DFT results

substitutional Si at a site 2.3 Å below the Ru(10-11) surface | rev-vdW-DF2 | Si height above the topmost atoms of the clean surface -2.28 Å | Si offset from the lattice site 0.02 Å | distance between Si and the closest Ru atom 2.53 Å | q_Bader(Si) 0.53 e | maximum host-atom displacement 0.04 Å
one Si atom in Mo(110) (substitutional site, top surface layer) | rev-vdW-DF2 | Si height above the topmost atoms of the clean surface 0.03 Å | Si offset from the lattice site 0.03 Å | distance between Si and the closest Mo atom 2.71 Å | q_Bader(Si) -0.48 e | maximum host-atom displacement 0.04 Å
Si in place of one Rh atom 2.2 Å below the Rh(111) surface | rev-vdW-DF2 | Si height above the topmost atoms of the clean surface -2.12 Å | Si offset from the lattice site 0.03 Å | distance between Si and the closest Rh atom 2.57 Å | q_Bader(Si) 0.81 e | maximum host-atom displacement 0.06 Å